Computed values

## Na2MoF6 (P-31m), neutral molybdenum-on-sodium antisite (Mo_Na), 27-atom supercell, elemental reference states
DFT (PBEsol) results
formation energy: 4.82 eV

## Cd3Zn3SeTe5 (P3m1), neutral tellurium-on-zinc antisite (Te_Zn) (next to 1 Se and 3 Te), 36-atom supercell, elemental reference states
vdW-DF results
remark: doubtful: it includes the strain energy of another functional's geometry
formation energy: 3.05 eV

## NbCoAs (Pnma), neutral cobalt-on-niobium antisite (Co_Nb), 24-atom supercell, elemental reference states
DFT (r2SCAN) results
formation energy: 1.27 eV

## PtNi3Al4 (I4/mmm), neutral vacant platinum site (Va_Pt), 32-atom supercell, elemental reference states
SG4 results
remark: doubtful: it includes the strain energy of another functional's geometry
formation energy: 2.08 eV

## SrScAgSeTe2 (Cmcm), neutral oxygen in an interstitial position (O_i), 36-atom supercell, elemental reference states
DFT (r2SCAN) results
formation energy: -1.80 eV

## SrPdRuGe2 (I-4m2), neutral vacant ruthenium site (Va_Ru), 25-atom supercell, elemental reference states
hybrid DFT (HSE06) results
remark: doubtful: it includes the strain energy of another functional's geometry
formation energy: 1.37 eV

## Pd15AuSn4 (P4/mmm), neutral Pd-on-Sn antisite (site 2 of 2), 40-atom cell, from the pure elements
r2SCAN+SOC results
remark: doubtful: it includes the strain energy of another functional's geometry
formation energy: 1.93 eV

## Sr4Au2N (I4/mmm), neutral gold-on-strontium antisite (Au_Sr) (14-fold site), 35-atom supercell, elemental reference states
rev-vdW-DF2 results
remark: doubtful: it includes the strain energy of another functional's geometry
formation energy: 0.75 eV

## Ti4Cu3O12 (Im-3), neutral vacant copper site (Va_Cu), 38-atom supercell, elemental reference states
hybrid DFT (HSE06) results
remark: doubtful: it includes the strain energy of another functional's geometry
formation energy: 3.24 eV

## SnHfGe2O7 (C2), neutral vacant germanium site (Va_Ge), 33-atom supercell, elemental reference states
hybrid DFT (HSE06) results
remark: doubtful: two programs disagree under PBEsol
formation energy: 2.81 eV

## HfZr3S4Se4 (P1), neutral selenium self-interstitial (Se_i), 24-atom supercell, elemental reference states
PET-OMat-S+D3(BJ) (machine-learned potential) results
formation energy: 1.64 eV

## Hf3Zr2Se6Te4 (P3m1), neutral vacant selenium site (Va_Se) (site 1 of 6), 45-atom supercell, elemental reference states
r2SCAN+D3(BJ) results
formation energy: 4.15 eV

## V2AlC MAX phase (P63/mmc), neutral N interstitial, 32-atom cell, from the pure elements
PET-OMAD-S (machine-learned potential) results
formation energy: -0.39 eV

## Ba2PbRuO6 (I4/m), neutral lead-on-barium antisite (Pb_Ba), 30-atom supercell, elemental reference states
DFT (PBEsol) results
remark: doubtful
formation energy: 4.00 eV

## TiNbSi2As2 (P4mm), neutral vacant arsenic site (Va_As) (next to 4 As, 4 Nb and 1 Ti), 24-atom supercell, elemental reference states
SCAN results
remark: doubtful: it includes the strain energy of another functional's geometry
formation energy: 3.03 eV

## RbKAuSb (P21/m), neutral vacant potassium site (Va_K), 32-atom supercell, elemental reference states
MS-PBEl results
remark: doubtful: it includes the strain energy of another functional's geometry
formation energy: 1.30 eV